Co3Ag2Cu2 (space group I4mm)
functional: DFT-HSE06
density of states within about 0.2 eV of the Fermi level: 0.249 states/eV per atom
spin polarisation near the Fermi level: -16.36 %
largest spin moment on one atom: 2.221 μB

PtAuAg₂ (space group P6̄m2, No. 187)
functional: DFT-PBEsol
density of states within about 0.2 eV of the Fermi level: 0.341 states/eV per atom
mean Fermi velocity: 9.256 10⁵ m/s
shear modulus (Hill average): 46.13 GPa
Young's modulus (Hill average): 126.8 GPa
elastic constant C11: 263.9 GPa
elastic constant C12: 147.4 GPa

L11-ordered AuCu (112̄0) surface, 12.7 Å slab
functional: r2SCAN+SOC
density of states within about 0.2 eV of the Fermi level: 0.318 states/eV per atom

Ca₂Rh₆B (111) surface (space group Fm3̄m, No. 225), 9.3 Å slab
functional: BEEF-vdW
density of states within about 0.2 eV of the Fermi level: 0.750 states/eV per atom

Nb₂W₂Mo (110) surface (space group Fmm2, No. 42), 9.1 Å slab
functional: DFT-PBEsol
density of states within about 0.2 eV of the Fermi level: 0.821 states/eV per atom

Zr4IrGa (space group I422), (100) surface, 6.6 Å film
functional: r2SCAN+SOC
density of states within about 0.2 eV of the Fermi level: 0.877 states/eV per atom

MoCu₄ (110) surface (space group I4/mmm, No. 139), 7.2 Å slab
functional: DFT-r2SCAN
density of states within about 0.2 eV of the Fermi level: 0.584 states/eV per atom

Pt₅Ni, film, in (010) orientation,, thickness ≈ 12 Å, Pd substituted for the outermost Pt
functional: DFT-r2SCAN
density of states within about 0.2 eV of the Fermi level: 1.289 states/eV per atom
spin polarisation near the Fermi level: -32.48 %
largest spin moment on one atom: 1.114 μB

PdAg3 (space group Pmmn), (100) surface, 7.0 Å film
functional: DFT-PBEsol
remark: doubtful
density of states within about 0.2 eV of the Fermi level: 0.313 states/eV per atom

Ag₂In₃ (space group C2/m, No. 12)
functional: HISS
density of states within about 0.2 eV of the Fermi level: 0.307 states/eV per atom

Y₃PSb₂ (100) surface (space group I4/mmm, No. 139), 10.5 Å slab
functional: DFT (LDA)
remark: doubtful
density of states within about 0.2 eV of the Fermi level: 0.338 states/eV per atom

HoNiBi (110) surface (space group F4̄3m, No. 216), 4.5 Å slab
functional: PBEsol+U
density of states within about 0.2 eV of the Fermi level: 0.260 states/eV per atom
spin polarisation near the Fermi level: 33.26 %
largest spin moment on one atom: 3.988 μB